First-principles data

| Formula | Symmetry | Case | Method | Remark | Result |
|---|---|---|---|---|---|
| amorphous InGaZnO_x (In/Ga/Zn molar ratio 2/1/1) | - | O atom (bonded to 1 In, 1 Ga and 1 Zn; 3.94 Å from the defect) at an O vacancy holding one H (charge +1; as H on metal; the missing O was bonded to 2 In, 1 Ga and 1 Zn; nearest metals In at 2.1 Å, Zn at 2.2 Å, In at 2.2 Å, Ga at 2.5 Å and Zn at 3.0 Å) | r2SCAN meta-GGA | such values missed their lab check; a learned potential made the glass | C_Q(¹⁷O) 3.37 MHz; asymmetry η_Q of the quadrupole coupling tensor 0.51 |
| (111) face of TiN with a full O adlayer, one-third H-capped, occupying the positions of the missing next N layer | - | surface Ti atom (bonded to 3 O, and to O and C of the adsorbate; 0.7 Å above the adsorbate-free surface's top heavy atom) beside intact adsorbed benzaldehyde, coverage 1.08 per nm² | r2SCAN ΔSCF on r2SCAN+rVV10 geometries | its lab check passed, but had no case like this; an idealized termination; a bond of the surface opens | binding energy offset of the titanium 2p3/2 photoemission peak from the substrate's own peak 0.69 eV; initial-state contribution to the substrate-referenced titanium 2p3/2 binding-energy shift 0.13 eV; final-state relaxation term in BE(Ti 2p3/2) − BE(substrate Ti 2p3/2) 0.56 eV |
| 5-atom Mo cluster on bare C54-TiSi2(001) | - | lowest form found, unreacted with the surface | DFT (PBEsol) | the same calculation in r2SCAN+rVV10 missed its lab check; rests on an intact structure that is metastable against reacting with the surface; the thin slab distorts; the surface is metastable, as it has a lower form | per-atom dissociation energy of the supported cluster into isolated adatoms 0.88 eV; detachment energy of one atom to an isolated adatom 0.89 eV; energy per atom above the bulk-metal reference 1.21 eV; binding energy per atom relative to free atoms (positive = bound) 5.91 eV; E_3 + E_2 − E_N (adsorbed clusters, N the total number of atoms) 1.81 eV |
| bare a-InGaZnO₄ | - | Cl atom (bonded to Ti, and to Ga of the surface) of intact adsorbed TiCl4, coverage 0.86 per nm² | PBEsol ΔSCF on r2SCAN+rVV10 geometries | its lab check passed, but had no case like this; one small patch, and a learned potential made the glass | Cl 2p3/2 XPS binding energy referred to the vacuum level of the surface before adsorption and calibrated to a single measured peak 204.67 eV |
| gas-phase reaction cyclo[CHCHCHCHCHCHCHCH] → cyclo[CCHCHCCHCHCHCH] + H2 | - | - | ωB97M(2)//PBE0-D3(BJ) | not checked against measurements | molar enthalpy of reaction at 298 K 291.2 kJ/mol |
| beta-silicon nitride | - | N interstitial, net spin 1 μB at charge -2 and 0 μB at charge -3, in a metastable form at charge -3 | HSE06 hybrid DFT | one charge is never the lowest (negative U); from an extrapolated curve; such barriers missed their lab check, and real ones can be far lower | classical hole capture barrier at charge -3 from the configuration coordinate diagram 2.39 eV |
| electron-induced heterolysis Ni(CO)(PF₃) → Ni(CO)⁺ + PF₃⁻ in the gas phase | - | - | r2SCAN-D4//ωB97X-D3(BJ) | not checked against measurements; the double hybrid and the other functionals disagree | thermochemical threshold at 0 K 10.12 eV |
| amorphous SiO₂ surface with an OH density of 4.1 nm⁻² | - | reaction C5H9O2* + H* → tBuCOOH at a full inhibitor layer of pivalic acid (bound by tBuCOOH + OH* → C5H9O2* + H2O; 2.8 per nm²), 1.45 nm² cell | transition-state theory on HSE06-D3(BJ)//r2SCAN+rVV10 | r2SCAN+rVV10 missed its lab check on layers' densities and losses; one patch of a glass that a learned potential made; the slab has a lower form; with estimated vibrations | Arrhenius desorption energy E_des of the gaseous product, T = 250 °C 0.72 eV; log10 k in s⁻¹ for the product desorption step at 250 °C 9.9 |
| Fe-doped Pbcn HfO₂ (12.5 cat.% Fe) with compensating O vacancies on 3.12% of O sites | - | stress-free, one quasi-random Hf28Fe4O62 cell | HSE06 on r2SCAN+rVV10 geometries | not checked against measurements | HOMO energy relative to the polar Pca2_1 phase, anion-aligned -0.14 eV; CBM position referenced to the CBM of the polar Pca21 phase, using anion alignment 0.15 eV |
| Si substituting for Ni at the coincidence interface of NiAl(110) with Si-terminated 3C-SiC(111) | - | most stable site, one solute atom per 1.16 nm², matched at 10:14 surface cells, rotated by 10.9°, SiC strained by 1.4% and -0.6% | r2SCAN meta-GGA | an idealized interface, with no sites tried inside the SiC | Si solute Voronoi volume 14.5 Å³ |
| decomposition of chemisorbed or physisorbed SiCl₂F to surface-bound SiCl₂ and F on Co/Si-terminated CoSi(100) | - | - | rev-vdW-DF2 | this method missed its lab check | activation barrier relative to the adsorbed reactant 0.46 eV |
| gas-phase reaction CH3CH2SH + Si(O)(OSiH3)2 → Si(OH)(OSiH3)2(SCH2CH3) | - | second reactant: a molecular model of a silanone, which is an Si=O; surface modeled: silica | ωB97M-V//ωB97X-D3(BJ) | not checked against measurements | enthalpy change from reactants to products at 298 K -245.2 kJ/mol; free enthalpy of reaction Δ_rG at 100 °C and 1 bar -176.6 kJ/mol; free enthalpy of reaction Δ_rG at 200 °C and 1 bar -157.8 kJ/mol; free enthalpy of reaction Δ_rG at 300 °C and 1 bar -139.1 kJ/mol; free enthalpy of reaction Δ_rG at 400 °C and 1 bar -120.5 kJ/mol |
| monoclinic hafnium oxide | - | complex formed by a Zr substitutional on Hf and an O interstitial, charge 0, at a 3-fold site of O, C1 symmetry, local vibrational mode: the only one, mainly a stretch of O-O | PBEsol at r2SCAN's lattice | its lab check passed, but had no case like this | harmonic vibrational frequency 916 cm^-1 |
| PF₂O* dissociation to PFO* + F* at the (111) surface of iridium | - | - | rev-vdW-DF2 | this method missed its lab check | activation barrier relative to the adsorbed reactant 1.39 eV |
| polar o-phase (Pca21) ZrO₂ containing uncompensated O vacancies at a site concentration of 1.56% | - | (111) film at +2% biaxial strain, Zr32O63 cell, single domain, axis 1 the long one and 3 along the polarization as counted from fluorite | DFT-LDA | not checked against measurements | stiffness tensor element c11 347 GPa; stiffness tensor element c22 371 GPa; stiffness tensor element c33 353 GPa; stiffness tensor element c23 118 GPa; stiffness tensor element c13 105 GPa; stiffness tensor element c12 134 GPa |
| ferroelectric lithium niobate | R3c, no. 161 | Mo interstitial | DD-RSH-CAM | a lower state may be missing; less sure for a partly filled d or f shell; an unsure finite-size correction; a charge may not be stable; the guest may have taken a host atom's site; this method missed its lab check | transition level ε(6+/5+) measured from the VBM 3.12 eV; transition level ε(6+/5+) measured down from the CBM 3.17 eV |
| CH₃CH₂OH adsorbed on the Ru(0001) surface | - | - | rev-vdW-DF2 | - | adsorption-induced change in zero-point energy 0.02 eV; Bader charge on the adsorbate (net) 0.02 e; work function change upon adsorption at one adsorbate per 1.02 nm² -0.88 eV; highest adsorbate normal-mode frequency (harmonic approximation) 3494 cm^-1 |
| gas-phase reaction Si(CF3)(OMe)3 → Si(CF3)(OMe)2 + OMe | - | - | PBE0-D3(BJ) | not checked against measurements | BDE_298 481.7 kJ/mol; ΔS of reaction at T = 298 K and p = 1 bar 191 J/(mol K) |
| isolated neutral He–Tl atom pair | - | lowest electronic state found, relative to the separate atoms | scalar-relativistic r2SCAN | not checked against measurements | pair potential V(r) at r = 0.35 Å 750.1 eV; pair potential V(r) at r = 0.4 Å 531.5 eV; pair potential V(r) at r = 0.45 Å 384.5 eV; pair potential V(r) at r = 0.5 Å 283.9 eV |
| MoCl on Cl/Mo(321) at an Cl precoverage of 7.2 atoms/nm² | - | 1.11 nm² cell | rev-vdW-DF2 | the layer rearranges into a higher form than its reference, and a lower one may exist; an adsorbed state may be short-lived | shortest bond from adsorbate Mo to surface Mo 2.44 angstrom; shortest Cl–Mo bond length between adsorbate and surface 2.49 angstrom; internal Mo-Cl bond length of the adsorbate 2.47 angstrom |
| InGaZnO4 (R3m) with W on 25% of the In sites (3.1×10²¹ cm⁻³) | - | crystal with Ga and Zn in separate layers, periodic array of neutral dopants, at the undoped r2SCAN lattice, no spin-orbit coupling | r2SCAN meta-GGA | not checked against measurements; dopant states pin the Fermi level, so the carrier count is an estimate | height of the Fermi level above the conduction band bottom 0.910 eV |
| an extra Co atom in porous organosilicate glass (SiCOH) with two methyl groups to three Si | - | mean over cells' lowest sites | r2SCAN+rVV10 on r2SCAN geometries | not checked against measurements; the glass is a bond-switching model | transition level ε(2+/1+) measured from the VBM 1.36 eV; transition level ε(1+/0) measured from the VBM 3.70 eV; transition level ε(0/1-) measured from the VBM 5.01 eV |
| H + TaBr₅ → HBr + TaBr₄ (abstraction, gas phase) | - | - | ωB97M-V//ωB97X-D3(BJ) | - | ratio of the Eckart tunneling-corrected to the uncorrected rate constant for the highest TS at 100 °C 1.5; ratio of the Eckart tunneling-corrected to the uncorrected rate constant for the highest TS at 200 °C 1.3; ratio of the Eckart tunneling-corrected to the uncorrected rate constant for the highest TS at 300 °C 1.2; ratio of the Eckart tunneling-corrected to the uncorrected rate constant for the highest TS at 400 °C 1.1 |
| slab of Si₀.₅Ge₀.₅(100)-(2×1) with each dimer atom's dangling bond saturated by one Cl and a further 13.1 O atoms adsorbed per nm² | - | 1.23 nm² cell | r2SCAN+rVV10 | a rebuilt layer, which a real surface needn't reach; one random arrangement of the alloy | pre-modification mean Bader charge of surface Ge that becomes bonded to 2 added O -0.11 e; average Bader charge on surface Ge atoms with 2 added O, after surface modification 1.21 e; d_bb(Ge–Ge), mean over intact back bonds, before modification, surface Ge bonded to 2 added O 2.440 angstrom; mean Ge–Ge back-bond length after modification, intact back bonds of surface Ge bonded to 2 added O 2.473 angstrom |